DFT results

1. Σ = 17 [001](530) symmetrical tilt boundary in diamond cubic germanium: r²SCAN (remark: not checked against measurements) grain boundary energy 0.554 J/m2, excess volume per unit area 0.07 angstrom
2. the asymmetric 61.9° grain boundary (1 -5 5)/(-7 -1 1) (Σ17) in bcc Ta: r²SCAN (remark: not checked against measurements; may depend on the cell's size) grain boundary energy 1.36 J/m2